DFT results

- Sc at the symmetric Σ9 (221)[1-10] tilt GB in Cu (fcc), substituting for Cu, 5.21 solute atoms per nm²: LAK + Landauer transport (remark: the same calculation in r2SCAN missed its lab check on pure metals' clean boundaries; the solute changed the boundary's structure; may not be converged) specific resistance added to the clean boundary's 0.27 fΩ m², specific resistance 0.524 fΩ m², mean electron reflection probability 37.4 %, Landauer conductance per area 0.7132 ×10¹⁵ S/m²
- B at the Σ5 (001) twist grain boundary in fcc Rh, interstitial, 1.38 solute atoms per nm²: LAK + Landauer transport (remark: the same calculation in r2SCAN missed its lab check on pure metals' clean boundaries; the solute changed the boundary's structure; may not be converged) specific resistance added to the clean boundary's 0.005 fΩ m², specific resistance 0.380 fΩ m², mean electron reflection probability 47.7 %, Landauer conductance per area 1.256 ×10¹⁵ S/m²
- Ni at the (10-11)[1-210] symmetric tilt grain boundary in hcp Ru, substituting for Ru, 2.53 solute atoms per nm²: PBEsol + Landauer transport (remark: the same calculation in r2SCAN missed its lab check on pure metals' clean boundaries; may not be converged) specific resistance added to the clean boundary's 0.098 fΩ m², specific resistance 0.381 fΩ m², mean electron reflection probability 38.1 %, Landauer conductance per area 0.9998 ×10¹⁵ S/m²
- Al impurity in a Σ7 [-111](321) symmetric tilt boundary of BCC Mo, substituting for Mo, 2.69 solute atoms per nm²: LAK + Landauer transport (remark: the same calculation in r2SCAN missed its lab check on pure metals' clean boundaries; may not be converged) specific resistance added to the clean boundary's 0.352 fΩ m², specific resistance 1.15 fΩ m², mean electron reflection probability 56.9 %, Landauer conductance per area 0.4933 ×10¹⁵ S/m²
- Ru substituting for Al at the Σ3 (112)[1-10] symmetric tilt grain boundary in CsCl-type NiAl, 1.24 solute atoms per nm²: PBEsol + Landauer transport (remark: the same calculation in r2SCAN missed its lab check on pure metals' clean boundaries; a lower, rearranged form isn't counted; may not be converged) specific resistance added to the clean boundary's 0.169 fΩ m², specific resistance 0.449 fΩ m², mean electron reflection probability 32.1 %, Landauer conductance per area 0.7131 ×10¹⁵ S/m²
- silicon at the symmetric [1-10] tilt boundary Σ3 (112) of fcc iridium, substituting for Ir, 1.38 solute atoms per nm²: LAK + Landauer transport (remark: the same calculation in r2SCAN missed its lab check on pure metals' clean boundaries; may not be converged) specific resistance added to the clean boundary's 0.072 fΩ m², specific resistance 0.675 fΩ m², mean electron reflection probability 57.0 %, Landauer conductance per area 0.8434 ×10¹⁵ S/m²
- substitutional P on Ru sites at the Σ3 (112)[1-10] STGB in CsCl-structured RuAl, 2.29 solute atoms per nm²: LAK + Landauer transport (remark: the same calculation in r2SCAN missed its lab check on pure metals' clean boundaries; the solute changed the boundary's structure; may not be converged) specific resistance added to the clean boundary's 0.659 fΩ m², specific resistance 1.36 fΩ m², mean electron reflection probability 64.9 %, Landauer conductance per area 0.4789 ×10¹⁵ S/m²
- Cl substituting for Al at the (211) twin boundary in θ-CuAl2, 1.36 solute atoms per nm²: PBEsol + Landauer transport (remark: the same calculation in r2SCAN missed its lab check on pure metals' clean boundaries; may include another fault beside the boundary; may not be converged) specific resistance added to the clean boundary's 0.063 fΩ m², specific resistance 0.929 fΩ m², mean electron reflection probability 47.9 %, Landauer conductance per area 0.5148 ×10¹⁵ S/m²
- Cu substituting for Sc at the Σ5 (310)[001] symmetric tilt grain boundary in L12 Al3Sc, 0.95 solute atoms per nm²: LAK + Landauer transport (remark: the same calculation in r2SCAN missed its lab check on pure metals' clean boundaries; may not be converged) specific resistance added to the clean boundary's 0.31 fΩ m², specific resistance 2.12 fΩ m², mean electron reflection probability 55.0 %, Landauer conductance per area 0.2598 ×10¹⁵ S/m²